DFT results

formula, symmetry, theory, electronic density of states near the Fermi level (within about 0.2 eV) [states/eV per atom]
Hf3SSeTe4, P3m1, hybrid DFT (HSE06), 0.104